Simulation summary

We ran LAK with a full core hole on r2SCAN geometries on an O atom (neighbours Ga at 1.82 Å (which has 4 O), In at 2.11 Å (6 O), In at 2.22 Å (6 O)) in a-InGaZnO (In:Ga:Zn = 3:2:1) (sample 7, generated by quenching, no defect introduced, smeared by 1 eV, energy axis anchored to the peak position measured for ZnO) (remark: such values missed their lab check; a learned potential made the glass) and found that its onset of the O K-edge absorption (where the cross-section reaches 0.25 Mb) is 531.66 eV, its centroid of the O K-edge absorption (over 528 to 548 eV) is 538.34 eV, its peak energy of the O K-edge absorption (1st of 3 peaks) is 533.2 eV, its peak energy of the O K-edge absorption (2nd of 3 peaks) is 537.6 eV and its peak energy of the O K-edge absorption (3rd of 3 peaks) is 545.5 eV. When an O atom (neighbours Ga at 1.80 Å (which has 4 O), Ga at 1.89 Å (4 O), Zn at 1.98 Å (4 O)) in amorphous GaZnO_x (Ga/Zn = 1/2) (sample 3, generated by quenching, no defect introduced, smeared by 1 eV, energy axis anchored to the peak position measured for ZnO) is calculated with r2SCAN with a full core hole (remark: such values missed their lab check; a learned potential made the glass), the onset of the O K-edge absorption (where the cross-section reaches 0.25 Mb) is 532.48 eV, the centroid of the O K-edge absorption (over 528 to 548 eV) is 538.89 eV, the peak energy of the O K-edge absorption (1st of 2 peaks) is 537.3 eV and the peak energy of the O K-edge absorption (2nd of 2 peaks) is 546.2 eV. We ran r2SCAN with a full core hole on an O atom (neighbours Ga at 1.76 Å (which has 4 O), Ga at 1.79 Å (4 O)) in amorphous InGaZnO4 of low density (5.53 g/cm³) (defect-free, quenched sample 5, 1 eV broadening, energy scale calibrated to ZnO's measured peak) (remark: such values missed their lab check; a learned potential made the glass) and found that its onset of the O K-edge absorption (where the cross-section reaches 0.25 Mb) is 531.40 eV, its centroid of the O K-edge absorption (over 528 to 548 eV) is 538.41 eV, its peak energy of the O K-edge absorption (1st of 2 peaks) is 534.6 eV and its peak energy of the O K-edge absorption (2nd of 2 peaks) is 544.0 eV. When an O atom (neighbours Ga at 1.87 Å (which has 5 O), Zn at 2.02 Å (4 O), Ga at 2.10 Å (5 O), In at 2.25 Å (5 O)) in a-InGaZnO (In:Ga:Zn = 1:1:4) (sample 6, generated by quenching, no defect introduced, smeared by 1 eV, energy axis anchored to the peak position measured for ZnO) is calculated with LAK with a full core hole on r2SCAN geometries (remark: such values missed their lab check; a learned potential made the glass), the onset of the O K-edge absorption (where the cross-section reaches 0.25 Mb) is 532.14 eV, the centroid of the O K-edge absorption (over 528 to 548 eV) is 539.03 eV, the peak energy of the O K-edge absorption (1st of 3 peaks) is 534.2 eV, the peak energy of the O K-edge absorption (2nd of 3 peaks) is 536.6 eV and the peak energy of the O K-edge absorption (3rd of 3 peaks) is 539.5 eV.